First-principles data

With r2SCAN+rVV10, we obtain for the (1 0 0) surface plane of V3Mo [Immm, No. 71] (thickness t = 9.0 Å) a specific surface energy of 3.3 J m-2. Calculations on the (1 1 0) surface plane of Co4AgAl5 [P4/mmm, No. 123] (thickness t = 6.0 Å) with PET-OMat-S (machine-learned potential) yield a specific surface energy of 1.8 J m-2. Calculations on the (0 0 1) surface plane of Co3PtNi2 [I41/amd, No. 141] (thickness t = 21.0 Å) with PET-OMat-S (machine-learned potential) yield a specific surface energy of 2.5 J m-2. With DFT (r2SCAN), we obtain for the (1 0 0) surface plane of YZnSn2 [P4/nmm, No. 129] (thickness t = 6.5 Å) a specific surface energy of 1.0 J m-2. With DFT-LDA, we obtain for the (0 0 1) surface plane of InNiO3 [Pnma, No. 62] (thickness t = 7.6 Å) (remark: doubtful: it includes the strain energy of another functional's geometry) a specific surface energy of 1.8 J m-2. With rigid-ion Morse (force field), we obtain for the (1 1 0) surface plane of δ-lithium aluminate (thickness t = 5.5 Å) a specific surface energy of 2.4 J m-2. Calculations on the (0 1 0) surface plane of CuAl2Se3I [Cm, No. 8] (thickness t = 7.8 Å) with r2SCAN+D3(BJ)-ATM yield a specific surface energy of 0.6 J m-2. Calculations on the (001) surface of Co4CuSe8 [F-43m] (9.8 Å film) with DFT (r2SCAN) yield a specific surface energy of 0.4 J m-2. Calculations on the (100) surface of LaAg2Sn2 [I4/mmm] (6.8 Å film) with DFT (PBEsol) yield a specific surface energy of 1.1 J m-2. With DFT-LDA, we obtain for the (1 0 0) surface plane of Y5SiSe4 [I4/m, No. 87] (thickness t = 18.1 Å) (remark: doubtful: it includes the strain energy of another functional's geometry) a specific surface energy of 1.2 J m-2. With hybrid DFT (HSE06), we obtain for the (001) surface of Pb4SSe3 [P21/m] (12.1 Å film) a specific surface energy of 0.1 J m-2. With DFT (PBEsol), we obtain for the (0 1 0) surface plane of α-lithium iridate [C2/m, No. 12] (thickness t = 8.4 Å) a specific surface energy of 2.5 J m-2. Calculations on the (100) surface of Ti8Zn [I4/mmm] (8.6 Å film) with vdW-DF2 (remark: doubtful: it includes the strain energy of another functional's geometry) yield a specific surface energy of 1.8 J m-2. With PET-OMat-S (machine-learned potential), we obtain for the (1 0 1) surface plane of RhPtCu4 [P4/mmm, No. 123] (thickness t = 10.5 Å) a specific surface energy of 1.8 J m-2. Calculations on the (010) surface of LiMgCl2Br [P21/m] (9.4 Å film) with DFT (PBEsol) yield a specific surface energy of 0.3 J m-2. Calculations on the (010) surface of Ta11W [Cmmm] (20.8 Å film) with EAM (force field) yield a specific surface energy of 2.0 J m-2. Calculations on the (0 1 0) surface plane of LaAu3Ge [Cm, No. 8] (thickness t = 9.7 Å) with DFT (PBEsol) yield a specific surface energy of 1.1 J m-2. Calculations on the (0 1 0) surface plane of AgBi2S3Cl [P21/m, No. 11] (thickness t = 4.0 Å) with DFT (PBEsol) yield a specific surface energy of 0.3 J m-2. With DFT (PBEsol), we obtain for the (11-20) surface of SnSi3CGe3 [R3m] (9.6 Å film) a specific surface energy of 1.2 J m-2. With hybrid DFT (HSE06), we obtain for the (1 0 0) surface plane of YZrAs [I4/mmm, No. 139] (thickness t = 6.1 Å) (remark: doubtful: it includes the strain energy of another functional's geometry) a specific surface energy of 1.5 J m-2. Experiment gives TiO2 (rutile, P42/mnm) a mean surface energy of 2.2 J/m² (surface enthalpy). Calculations on the (0 0 1) surface plane of TiO2 (titanium dioxide) [Pnma, No. 62] (thickness t = 4.5 Å) with WC (remark: doubtful: it includes the strain energy of another functional's geometry) yield a specific surface energy of 0.8 J m-2. With MACE-MPA-0 (machine-learned potential), we obtain for the (1 0 0) surface plane of V5Al [Cmmm, No. 65] (thickness t = 4.3 Å) a specific surface energy of 2.3 J m-2. With DFT (r2SCAN), we obtain for the (0 1 0) surface plane of La2GaAl5 [Amm2, No. 38] (thickness t = 16.5 Å) a specific surface energy of 1.2 J m-2. Calculations on the (0 0 1) surface plane of WSi2O6 [C2/c, No. 15] (thickness t = 4.8 Å) with DFT-LDA (remark: doubtful: it includes the strain energy of another functional's geometry) yield a specific surface energy of 1.8 J m-2. With vdW-DF2, we obtain for the (1 1 0) surface plane of Sr4GaBi [C2/c, No. 15] (thickness t = 15.1 Å) (remark: doubtful: it includes the strain energy of another functional's geometry) a specific surface energy of 0.5 J m-2. With DFT-LDA, we obtain for the (1 1 0) surface plane of V2MoFe [Fm-3m, No. 225] (thickness t = 4.1 Å) (remark: doubtful: it includes the strain energy of another functional's geometry) a specific surface energy of 3.1 J m-2. With DFT (r2SCAN), we obtain for the (11-20) surface of WMoAl2N4 [P3m1] (7.5 Å film) a specific surface energy of 1.7 J m-2. With DFT (PBEsol), we obtain for the (100) surface of CaFeNiSi2 [I-4m2] (9.7 Å film) a specific surface energy of 1.9 J m-2. Calculations on the (1 0 0) surface plane of SrZn2AlSi [I4mm, No. 107] (thickness t = 4.2 Å) with r2SCAN+D3(BJ) yield a specific surface energy of 1.1 J m-2. With PBEsol+D3, we obtain for the (1 0 0) surface plane of InGa2As2Sb [Imm2, No. 44] (thickness t = 6.3 Å) (remark: doubtful: it includes the strain energy of another functional's geometry) a specific surface energy of 0.8 J m-2. Calculations on the (1 1 0) surface plane of HfPdAgIn [F-43m, No. 216] (thickness t = 9.3 Å) with PET-OMAD-S (machine-learned potential) yield a specific surface energy of 1.3 J m-2. Calculations on the (010) surface of La2AgSi [P21/m] (6.6 Å film) with DFT (PBEsol) yield a specific surface energy of 1.0 J m-2.